Calculated properties

α-cristobalite SiO$_2$(101) surface with 4.9 single silanol groups per nm², band of the antisymmetric C-H stretch of CH3 bonded to Si (4 modes per cell) at the reacting site after the step O-H* + SiMe3(OMe) → O-SiMe2(OMe)* + CH4, lateral cell size 1.6 nm² by PBEsol (remark: such values missed their lab check in r2SCAN+rVV10; the product may have lower forms) -> harmonic wavenumber (intensity-weighted mean) 3044 cm-1
β-Si$_3$N$_4$(0001) surface terminated with 6.0 NH$_2$ and 6.0 NH per nm², gain peak (mostly the umbrella of CH3 bonded to C) in the infrared difference spectrum (after less before, reacting groups only, field normal to the surface, 20 cm-1 line width) of the step N-H* + Mo(NtBu)2(NMe2)2 → N-Mo(NtBu)2(NMe2)* + HNMe2, lateral cell size 1.5 nm² by r2SCAN+rVV10 (remark: such values missed their lab check in r2SCAN+rVV10; the product may have lower forms) -> harmonic wavenumber 1368 cm-1
amorphous InGaZnO$_4$ with 6.9 OH/nm², band of the C-C stretch of CH3 bonded to C (mixed with the twist of SiH2 bonded to N and O; Si-N stretch of NH bonded to C and Si; the 3rd highest in wavenumber of 4 such; one mode per cell) at the reacting site before the step O-SiH2(NHtBu)* + H2O → O-SiH2(OH)* + tBuNH2 (earlier: SiH2(NHtBu)2 binds at O-H and loses NHtBu as tBuNH2), lateral cell size 1.2 nm² by rev-vdW-DF2 (remark: such values missed their lab check in r2SCAN+rVV10; one small patch, and a learned potential made the glass) -> harmonic wavenumber 806 cm-1
(2×1) reconstruction of clean Si(001), band of the Ge-H stretch of GeH3 bonded to Si (the higher in wavenumber of 2 such; one mode per cell) at the reacting site after the step GeH4(g) → GeH3* + H* (at the two atoms of one dimer (bare Si and bare Sn)), lateral cell size 2.4 nm² by r2SCAN+rVV10 (remark: the product may have lower forms) -> harmonic wavenumber 2138 cm-1, anharmonic wavenumber (Morse estimate) 2061 cm-1, harmonic wavenumber with D in place of H 1522 cm-1
hydroxylated monoclinic HfO$_2$($\bar{1}$11) with terminal and bridging OH densities of 2.3 and 2.3 nm⁻² respectively, band of the bend of OH bonded to two Hf (the 3rd highest in wavenumber of 6 such; one mode per cell) at the reacting site after the step O-H* + TaCl5 → O-TaCl4* + HCl, lateral cell size 1.3 nm² by r2SCAN+rVV10 (remark: such values missed their lab check in r2SCAN+rVV10; the product may have lower forms) -> harmonic wavenumber 933 cm-1, harmonic wavenumber with D in place of H 675 cm-1
hydroxylated α-Al$_2$O$_3$(1$\bar{1}$02) surface with 4.1 terminal and 4.1 bridging OH groups per nm², band of the O-H stretch of OH bonded to Al and Hf (the higher in wavenumber of 2 such; one mode per cell) at the reacting site after the step O-H* + HfCl4 → O-HfCl3* + HCl, lateral cell size 1.2 nm² by r2SCAN+rVV10 (remark: such values missed their lab check in r2SCAN+rVV10; the product may have lower forms) -> harmonic wavenumber 3799 cm-1, anharmonic wavenumber (Morse estimate) 3612 cm-1, harmonic wavenumber with D in place of H 2766 cm-1
clean Ru(0001) surface, band of the skeletal bend at CH bonded to two C and Ru (the lower in wavenumber of 2 such; one mode per cell) at the reacting site before the step C5H5* → C5H4* + H* (earlier: Cp is adsorbed alone), lateral cell size 1.0 nm² by rev-vdW-DF2 (remark: such values missed their lab check in r2SCAN+rVV10) -> harmonic wavenumber 577 cm-1